Calculated properties

According to r2SCAN+rVV10, wurtzite GaN containing 33.3 at.% dysprosium relative to total cations (zero external stress, single Ga32Dy16N48 SQS cell, concerted ferroelectric switching via layered hexagonal geometry) has a mean anion displacement relative to the cations of 1.184 angstrom and an effective anion charge averaged over the switching path of -3.01 e. According to r2SCAN+rVV10, vacancy-compensated B-doped Pca2₁ Hf0.5Zr0.5O2, B on 12.5% of cation sites and vacancies on 3.12% of O sites (0 GPa, one Hf14Zr14B4O62 quasirandom supercell, spatially uniform +P to −P switching, tetragonal pathway) (remark: the tetragonal structure is no minimum here, so the path may pass by others) has a mean anion displacement relative to the cations of 0.452 angstrom and an effective anion charge averaged over the switching path of -1.96 e. At the r2SCAN+rVV10 level, vacancy-compensated Gd-doped Pca2₁ ZrO2, Gd on 6.25% of cation sites and vacancies on 1.56% of O sites (ε = +1% (biaxial), (001) film, Zr30Gd2O63 SQS supercell, uniform P reversal along the tetragonal-mediated path) shows a mean anion displacement relative to the cations of 0.506 angstrom and an effective anion charge averaged over the switching path of -1.95 e. According to r2SCAN+rVV10, vacancy-compensated Y-doped Pca2₁ Hf0.5Zr0.5O2, Y on 6.25% of cation sites and vacancies on 1.56% of O sites ((111) epitaxial film, biaxial strain of 0%, alloy modelled by one Hf15Zr15Y2O63 SQS, spatially uniform switching where the spacer layers turn polar and the polar layers turn into spacers) has a mean anion displacement relative to the cations of 0.532 angstrom and an effective anion charge averaged over the switching path of -1.96 e.